r²SCAN gives orthorhombic Os2Zn2B in Cmcm, #63 (remark: the magnetic order is undecided) a largest atomic moment of 0.18 μB, a magnetisation of 0.00 T, a size of the spin polarisation at Fermi level of 0.00 % and a lead of parallel spins over the best other order of -1 meV per magnetic atom. r²SCAN gives TlNi3O6 in C2/m a largest atomic moment of 0.82 μB, a magnetisation of 0.00 T and a lead of parallel spins over the best other order of -11 meV per magnetic atom. r2SCAN+D4 predicts that hexagonal NbTe2 in P63/mmc, #194 (remark: the magnetic order is undecided) has a largest atomic moment of 0.64 μB, a magnetisation of 0.13 T, a size of the spin polarisation at Fermi level of 26 % and a lead of parallel spins over the best other order of 0.0 meV per magnetic atom. r2SCAN+rVV10 gives monoclinic Bi7NiSb24S48 in Cm, #8 (remark: the magnetic order is undecided) a largest atomic moment of 1.40 μB, a magnetisation of 0.00 T, a size of the spin polarisation at Fermi level of 0.00 % and a lead of parallel spins over the best other order of -1 meV per magnetic atom. r²SCAN gives triclinic Ga24WB7N32 in P1, #1 (remark: the magnetic order is undecided) a largest atomic moment of 0.46 μB, a magnetisation of 0.02 T and a lead of parallel spins over the best other order of 0.0 meV per magnetic atom. r2SCAN+U gives Ni8InB15O32 in P1 a largest atomic moment of 1.73 μB, a magnetisation of 0.00 T and a lead of parallel spins over the best other order of -6 meV per magnetic atom. HSE06 gives triclinic Ca16N8SeF7 in P-1, #2 (remark: the magnetic order is undecided) a largest atomic moment of 0.40 μB, a magnetisation of 0.02 T and a lead of parallel spins over the best other order of 0.0 meV per magnetic atom. r2SCAN+U gives monoclinic Ca5MnO6 in C2/m, #12 (remark: the magnetic order is undecided) a largest atomic moment of 4.36 μB and a lead of parallel spins over the best other order of 0.0 meV per magnetic atom. r²SCAN predicts that tetragonal Sr2NdMn2O7 in I4/mmm, #139 (remark: 4f moments left out; the magnetic order is undecided) has a largest atomic moment of 2.93 μB, a magnetisation of 0.55 T, a size of the spin polarisation at Fermi level of 100 % and a lead of parallel spins over the best other order of 4 meV per magnetic atom. r2SCAN+rVV10 predicts that Sn15VTe16 in Im-3m (remark: the magnetic order is undecided) has a largest atomic moment of 2.72 μB, a magnetisation of 0.04 T, a size of the spin polarisation at Fermi level of 47 % and a lead of parallel spins over the best other order of -1 meV per magnetic atom. r²SCAN gives VZn2 in I4/mmm a largest atomic moment of 1.62 μB, a magnetisation of 0.00 T, a size of the spin polarisation at Fermi level of 0.00 % and a lead of parallel spins over the best other order of -141 meV per magnetic atom. r²SCAN gives tetragonal FeGa2Al6 in I4/mmm, #139 a largest atomic moment of 1.38 μB, a magnetisation of 0.00 T, a size of the spin polarisation at Fermi level of 0.00 % and a lead of parallel spins over the best other order of -65 meV per magnetic atom. r²SCAN gives orthorhombic Fe48Sn15As in Fmm2, #42 a largest atomic moment of 2.79 μB, a magnetisation of 1.65 T, a size of the spin polarisation at Fermi level of 37 % and a lead of parallel spins over the best other order of 30 meV per magnetic atom. r²SCAN gives La18Mn8AgSb36 in C2 (remark: the magnetic order is undecided) a largest atomic moment of 4.08 μB, a magnetisation of 0.22 T, a size of the spin polarisation at Fermi level of 54 % and a lead of parallel spins over the best other order of 2 meV per magnetic atom. r²SCAN predicts that triclinic Ag4CuIr3(SO4)8 in P-1, #2 (remark: the magnetic order is undecided) has a largest atomic moment of 0.73 μB, a magnetisation of 0.04 T, a size of the spin polarisation at Fermi level of 95 % and a lead of parallel spins over the best other order of 0.0 meV per magnetic atom. r2SCANh gives triclinic Cr7(PO4)6 in P-1, #2 a largest atomic moment of 3.13 μB, a magnetisation of 0.00 T and a lead of parallel spins over the best other order of -21 meV per magnetic atom. r²SCAN gives half-Heusler TiFeSb a largest atomic moment of 2.04 μB, a magnetisation of 0.21 T and a size of the spin polarisation at Fermi level of 84 %. r²SCAN gives La2AlCrO6 in P21/c a largest atomic moment of 2.30 μB, a magnetisation of 0.00 T and a lead of parallel spins over the best other order of -61 meV per magnetic atom. r2SCANh predicts that triclinic Sc17OsMo3O36 in P1, #1 (remark: the magnetic order is undecided) has a largest atomic moment of 1.35 μB and a magnetisation of 0.02 T. r²SCAN gives monoclinic Sr2Ni in C2/m, #12 (remark: the magnetic order is undecided) a largest atomic moment of 0.36 μB, a magnetisation of 0.03 T, a size of the spin polarisation at Fermi level of 0.00 % and a lead of parallel spins over the best other order of 1 meV per magnetic atom. r2SCAN+rVV10 gives NiSn3Ge8Te12 in P1 a largest atomic moment of 1.20 μB, a magnetisation of 0.00 T, a size of the spin polarisation at Fermi level of 0.00 % and a lead of parallel spins over the best other order of -5 meV per magnetic atom. r2SCAN+U gives triclinic Ca3HgCo16O32 in P1, #1 (remark: the magnetic order is undecided) a largest atomic moment of 1.08 μB, a magnetisation of 0.00 T and a lead of parallel spins over the best other order of -14 meV per magnetic atom. r2SCAN+rVV10 predicts that Ti3Se4 in C2/m (remark: the magnetic order is undecided) has a largest atomic moment of 0.73 μB, a magnetisation of 0.00 T and a size of the spin polarisation at Fermi level of 0.00 %. r²SCAN predicts that monoclinic AgZn15O12S4 in Cm, #8 (remark: the magnetic order is undecided) has a largest atomic moment of 0.24 μB, a magnetisation of 0.03 T and a lead of parallel spins over the best other order of -5 meV per magnetic atom.